- a-InGaZnO4 obtained at a quenching rate of 270 K ps⁻¹, O atom (bonded to 1 In and 2 Zn; 3.54 Å from the defect) at interstitial H (charge -1; as a hydroxyl; nearest metals Zn at 2.5 Å, Ga at 2.6 Å, Zn at 2.6 Å, Ga at 2.8 Å and In at 2.8 Å): DFT (r2SCAN) (remark: not checked against measurements; a learned potential made the glass; it may ionize in a larger cell; metals trap two of the electrons, and in HSE06 such forms are almost never as stable as charge +1; without the cell's charged background, about 0.2 eV higher per unit of positive charge; with the core hole its sign may differ) initial-state O 1s binding-energy shift (relative to its element's mean in the defect-free film) -0.42 eV, initial-state O 1s binding-energy shift (relative to the same atom without the defect) 0.11 eV